P-3m1 CaMg2Sb2(0001) on I4/mmm Th2N2Te(103) | r2SCAN+rVV10 | interface separation energy: 1.08 J m-2 | shortest interfacial contact distance: 2.06 Å | potential step due to the interface dipole: 0.25 eV
ZrO₂ with a crystalline MoZr overlayer, interfacial oxygen 7 nm⁻² | r2SCAN with HSE06 band edges (remark: a learned potential made the glass; doubtful) | Schottky barrier height for holes: 4.259 eV
Al₀.₆₈₇₅Ga₀.₃₁₂₅P/GaP, (001) orientation, at the in-plane lattice constant of AlAs₀.₁₈₇₅P₀.₈₁₂₅ | HSE06 with spin–orbit coupling | conduction-band edge of the second layer above that of the first layer: 0.323 eV | valence-band edge of the first layer above that of the second layer: -0.434 eV | calculated energy gap of the first layer: 2.150 eV | calculated energy gap of the second layer: 2.040 eV
NbAu₂(10-11) (P6/mmm) on a MgAg(110) (Pm-3m) substrate | r2SCAN+rVV10 | interface separation energy: 2.79 J m-2 | shortest interfacial contact distance: 2.60 Å | contact potential: 0.59 eV
BaTiO₃/Sr₀.₅Pb₀.₅Sn₀.₇₅Ti₀.₂₅O₃, (001) orientation, at the in-plane lattice constant of Sr₀.₅Pb₀.₅Sn₀.₇₅Ti₀.₂₅O₃ | a dielectric-dependent hybrid with spin–orbit coupling | valence-band edge of the first layer above that of the second layer: -0.379 eV | calculated energy gap of the first layer: 3.144 eV | calculated energy gap of the second layer: 3.965 eV
Fm-3m Ag(110) on Cmcm CaPtO3(110) | r2SCAN+rVV10 with HSE06 band edges (remark: this method failed a lab check: a barrier's change between two metals on one substrate) | Schottky barrier height for electrons: 2.17 eV | Schottky barrier height for holes: 0.94 eV
MnIr(101) (P4/mmm) on a MgCN₂(01-12) (R-3m) substrate | r2SCAN+rVV10 (remark: this method failed a lab check: work of separation) | interface separation energy: 0.81 J m-2
WSi₂(110) (I4/mmm)/MgSiAs₂(100) (I-42d) stack | r2SCAN+rVV10 with HSE06 band edges (remark: this method failed a lab check: a barrier's change between two metals on one substrate) | Schottky barrier height for electrons: 0.94 eV | Schottky barrier height for holes: 0.81 eV
Ca₅Au₃ on a CdS(10-10) substrate | r2SCAN with HSE06 band edges (remark: this method failed its lab check) | Schottky barrier height for electrons: -0.29 eV | Schottky barrier height for holes: 2.46 eV
orthorhombic SrZrO₃ (Pnma) | DFT-r2SCAN (remark: a coarse k-mesh leaves it low) | electronic permittivity ε_el: 4.2
P-6m2 ZrTe(11-20) on P63/mmc BN(0001) | r2SCAN+rVV10 with HSE06 band edges (remark: this method failed a lab check: a barrier's change between two metals on one substrate) | Schottky barrier height for electrons: 2.35 eV | Schottky barrier height for holes: 3.17 eV
HfSiO₄ with a crystalline Zr₃AlC₄ overlayer | DFT-r2SCAN (remark: a learned potential made the glass) | vacuum WF of the gate electrode with the dielectric removed: 4.165 eV | work of separation with slabs frozen at the interface geometry: 2.225 J m-2
BeTe(110) (F-43m) on an Ag₂ZnSnS₄(001) (I-42m) substrate | r2SCAN+rVV10 | interface separation energy: 0.33 J m-2 | shortest interfacial contact distance: 2.81 Å | potential step due to the interface dipole: -0.82 eV
GaN covered by Si₀.₆Nb₀.₄O₁.₆N₀.₄ | r2SCAN with hybrid band edges (remark: a learned potential made the glass) | hole tunneling barrier: 0.53 eV
Os(0001) on LiTaO3(10−10) (lithium niobate structure) | r2SCAN+rVV10 | film–substrate separation: 2.13 Å
V₂C(110) (Pbcn) on an Al₂O₃(01-12) (R-3c) substrate | r2SCAN+rVV10 (remark: this method failed a lab check: work of separation) | interface separation energy: 2.16 J m-2
Al₂O₃ with a crystalline Nb₃Au overlayer, interfacial oxygen 4.5 nm⁻² | DFT-r2SCAN (remark: a learned potential made the glass) | vacuum WF of the gate electrode with the dielectric removed: 4.675 eV | work of separation with slabs frozen at the interface geometry: 2.373 J m-2
In₂AsP covered by Ti₀.₇Sc₀.₃O₁.₈₅ | r2SCAN with hybrid band edges (remark: a learned potential made the glass; this method failed its lab check) | electron tunneling barrier: 1.786 eV | hole tunneling barrier: 2.351 eV
P-4m2 AlGaAs2(001) [zincblende (100)] on P42/mnm MgF2(100) | r2SCAN+rVV10 with HSE06 band edges | valence-band edge of the film above that of the substrate: 6.58 eV | conduction-band edge of the film above that of the substrate: -1.30 eV
Ta₂Ni(110) (I4/mcm)/NaHF₂(01-12) (R-3m) stack | r2SCAN+rVV10 with HSE06 band edges (remark: this method failed a lab check: a barrier's change between two metals on one substrate) | Schottky barrier height for electrons: 1.60 eV | Schottky barrier height for holes: 7.81 eV
Zr(0001) on a fluorite-type CaF₂(111) substrate | r2SCAN+rVV10 | film–substrate separation: 2.45 Å
Rh₂P(111) (Fm-3m) on a BAs(111)B (F-43m) substrate | r2SCAN+rVV10 (remark: this method failed a lab check: work of separation) | interface separation energy: 2.24 J m-2
Si(110) (Fd-3m) on an AlP(110) (F-43m) substrate | r2SCAN+rVV10 | interface separation work (W_sep): 2.73 J m-2 | shortest interfacial contact distance: 2.29 Å | interface dipole barrier: 0.40 eV
Pm-3m ScAl3(110) on C2/c ZrMo2O8(001) | r2SCAN+rVV10 (remark: this method failed a lab check: work of separation) | interface separation energy: 2.67 J m-2